Computed values

We ran vdW-DF-cx on Ti6PdBi in Pm-3 and found that its near-Fermi-level density of states (DOS, window half-width ≈ 0.4 eV) is 1.162 states/eV per atom.
When Pb_Al (next to 6 Al, 4 Ni and 4 Ru) in RuRhNiAl3 in P4mm (8.33% Pb substitution) is calculated with DFT-LDA, the near-Fermi-level density of states (DOS, window half-width ≈ 0.4 eV) is 0.329 states/eV per atom.